Computed values

We ran r²SCAN+rVV10 on lone Mg atom on a substrate-free pristine 1T-ZrS2 single layer (TS for passing through the sheet) and found that its absolute out-of-plane displacement from the sheet mid-plane is 0.00 angstrom, its Mg Bader charge is 1.65 e, its minimum Mg–S separation is 2.42 angstrom, its minimum Mg–Zr separation is 2.75 angstrom and its E_def(sheet) is 4.36 eV.

We ran r²SCAN+rVV10 on one Ru atom on free-standing monolayer 1H-MoS2 with O in place of both S atoms of one column (where it lands) (remark: this method missed its lab check) and found that its absolute out-of-plane displacement from the sheet mid-plane is 2.61 angstrom.

We ran r²SCAN+rVV10 on one Ta atom on free-standing monolayer h-BN with a V_B + 3 O complex (single B vacancy, 3 rim atoms replaced by O) (at the site with the largest binding energy) and found that its absolute out-of-plane displacement from the sheet mid-plane is 1.04 angstrom, its Ta Bader charge is 1.37 e, its Hirshfeld spin moment of Ta is 0.70 μ_B, its net spin moment is 1 μ_B, its minimum Ta–O separation is 1.81 angstrom and its minimum Ta–B separation is 2.16 angstrom.

We ran r²SCAN+rVV10 on Pt adatom on freestanding pristine h-BN monolayer, biaxially stretched by 4% (at its final position after adsorption) (remark: this method missed its lab check) and found that its absolute out-of-plane displacement from the sheet mid-plane is 1.93 angstrom.

When one Fe atom on free-standing graphene with a 21.8° tilt boundary of pentagons and heptagons (at the transition state for passing through) is calculated with r²SCAN+rVV10, the absolute out-of-plane displacement from the sheet mid-plane is 0.19 angstrom, the Fe Bader charge is 0.94 e, the Hirshfeld spin moment of Fe is 2.17 μ_B, the net spin moment is 2.04 μ_B, the minimum Fe–C separation is 1.70 angstrom and the E_def(sheet) is 6.00 eV.

When Pb single atom on pristine 2D hexagonal bilayer SiO2, free-standing (TS for passing through the sheet) is calculated with r²SCAN+rVV10, the absolute out-of-plane displacement from the sheet mid-plane is 1.74 angstrom, the Pb Bader charge is 0.21 e, the Hirshfeld spin moment of Pb is 1.18 μ_B, the net spin moment is 2 μ_B, the minimum Pb–O separation is 2.59 angstrom and the minimum Pb–Si separation is 2.98 angstrom.

We ran r²SCAN+rVV10 on one Sb atom on free-standing monolayer 1H-MoS2 with Nb in place of one Mo (where it lands) (remark: this method missed its lab check) and found that its absolute out-of-plane displacement from the sheet mid-plane is 3.96 angstrom.

We ran r²SCAN+rVV10 on an isolated O atom on suspended pristine monolayer h-BN (permeation TS) (remark: bonds of the sheet break open) and found that its distance from the centre plane of the sheet is 0.12 angstrom, its Bader charge q on the O atom is -1.17 e, its magnetic moment in the PAW sphere of O is 0.00 μB, its smallest separation between the guest oxygen and any boron atom of the host sheet is 1.29 angstrom, its smallest separation between the guest oxygen and any nitrogen atom of the host sheet is 1.38 angstrom and its maximum atomic displacement in the sheet is 1.38 angstrom.

We ran r²SCAN+rVV10 on one Zn atom on free-standing graphene with a six-atom hole (one ring) whose 6 rim atoms each carry one H (at the transition state for passing through) and found that its absolute out-of-plane displacement from the sheet mid-plane is 0.00 angstrom, its Zn Bader charge is 0.19 e, its Hirshfeld spin moment of Zn is 0.00 μ_B, its net spin moment is 0 μ_B, its minimum Zn–H separation is 2.03 angstrom and its E_def(sheet) is 0.61 eV.

We ran r²SCAN+rVV10 on Au adatom on substrate-free graphene with a nanopore of four missing atoms (one C and its three nearest neighbours) (at its final position after adsorption) (remark: this method missed its lab check) and found that its absolute out-of-plane displacement from the sheet mid-plane is 0.00 angstrom.

When one Mg atom on free-standing pristine monolayer 1T-PtSe2 (where it lands) is calculated with r²SCAN+rVV10 (remark: this method missed its lab check), the absolute out-of-plane displacement from the sheet mid-plane is 2.70 angstrom.

When one Ta atom on free-standing monolayer 1H-MoS2 with Nb in place of one Mo (where it lands) is calculated with r²SCAN+rVV10 (remark: this method missed its lab check), the absolute out-of-plane displacement from the sheet mid-plane is 3.11 angstrom.

We ran r²SCAN+rVV10 on one Pb atom on free-standing graphene with a four-atom hole (one C and its three neighbours) (at the transition state for passing through) and found that its absolute out-of-plane displacement from the sheet mid-plane is 0.35 angstrom, its Pb Bader charge is 1.12 e, its Hirshfeld spin moment of Pb is 0.00 μ_B, its net spin moment is 0 μ_B, its minimum Pb–C separation is 2.29 angstrom and its E_def(sheet) is 4.10 eV.

When a single Bi atom on freestanding graphene with a double vacancy (at its final position after adsorption) is calculated with r²SCAN+rVV10 (remark: this method missed its lab check), the absolute out-of-plane displacement from the sheet mid-plane is 1.32 angstrom.

We ran r²SCAN+rVV10 on lone V atom on a substrate-free pristine 1T-HfS2 single layer (at its final position after adsorption) (remark: this method missed its lab check) and found that its absolute out-of-plane displacement from the sheet mid-plane is 2.29 angstrom.

We ran r²SCAN+rVV10 on Al adatom on freestanding h-BN (monolayer) with a four-atom pore, made by removing one N and its three neighbours, with all 6 rim atoms replaced by O (TS for passing through the sheet) and found that its absolute out-of-plane displacement from the sheet mid-plane is 0.00 angstrom, its Al Bader charge is 0.20 e, its Hirshfeld spin moment of Al is 0.73 μ_B, its net spin moment is 1 μ_B, its minimum Al–O separation is 2.58 angstrom and its minimum Al–B separation is 2.96 angstrom.